Task: estimate the r2SCAN result for calcite-type aluminum orthoborate (R-3c, #167) (gap: HSE06, wavelength: 193, thickness: 500).
Answer: computed Kane parameter Ep for the transition across the lowest direct bandgap 0.20 eV

Q: What does r2SCAN give for trigonal Cu2 Ge1 S4 Sr1 (P3_221, #154) (gap: HSE06, wavelength: 589, thickness: 500)?
A: The computed Kane parameter Ep for the transition across the lowest direct bandgap is 3.07 eV.

Task: estimate the r2SCAN result for inverse spinel zinc orthostannate (Imma, #74) (gap: HSE06, wavelength: 589, thickness: 500).
Answer: computed Kane parameter Ep for the transition across the lowest direct bandgap 0.00 eV

Q: What does r2SCAN give for monoclinic tristrontium tungstate (P2_1/c, #14) (gap: HSE06, wavelength: 589, thickness: 500)?
A: The computed Kane parameter Ep for the transition across the lowest direct bandgap is 0.00 eV.

Q: What does r2SCAN give for normal spinel magnesium aluminate (gap: HSE06, wavelength: 589, thickness: 500)?
A: The computed Kane parameter Ep for the transition across the lowest direct bandgap is 12.28 eV.

Task: estimate the r2SCAN result for orthorhombic Al2 Ba1 Se4 (Cccm, #66) (gap: HSE06, wavelength: 589, thickness: 500).
Answer: computed Kane parameter Ep for the transition across the lowest direct bandgap 0.00 eV

Task: estimate the r²SCAN+rVV10 result for orthorhombic Ba2 Cd1 Te3 (Pnma, #62) (gap: HSE06, wavelength: 589, thickness: 500).
Answer: computed Kane parameter Ep for the transition across the lowest direct bandgap 0.00 eV

Task: estimate the r2SCAN result for tetragonal Li3 O4 U1 (I4/mmm, #139) (gap: HSE06, wavelength: 589, thickness: 500).
Answer: computed Kane parameter Ep for the transition across the lowest direct bandgap 0.00 eV